First-principles data

BEEF-vdW on rev-vdW-DF2 geometries run on unmodified aluminum (111), ordered monolayer of the carboxylic acid C7H5F9O2 (R-COOH → RCOO* + ½ H2, R = 1H,1H,2H,2H-perfluorohexyl) (remark: this kind of calculation missed its lab check) finished: packing density with the lowest energy per molecule (out of 2.42, 2.9 and 3.63) = 3.63 molecules/nm²
rev-vdW-DF2 run on unmodified copper (110), ordered monolayer of the carboxylic acid C7H6O2 (R-COOH → RCOO* + ½ H2, R = phenyl) (remark: this kind of calculation missed its lab check) finished: packing density with the lowest energy per molecule (out of 3.19, 3.72 and 4.46) = 4.46 molecules/nm²